DFT results

Formula, Space group, Functional, Remark, vl [km/s], vt [km/s], Average acoustic velocity [km/s], Debye temp. [K], Theoretical minimum κL [W/m·K]
tetragonal ordered LaIr₂Sb₁.₅As₀.₅, P4̄m2, r2SCAN meta-GGA, "metallic, and in good metals electrons carry most of the heat", 4.23, 2.01, 2.26, 244, 0.60
tetragonal Zn₉CuRu₂, P4/mmm, r2SCAN meta-GGA, "metallic, and in good metals electrons carry most of the heat", 4.86, 2.46, 2.76, 346, 0.97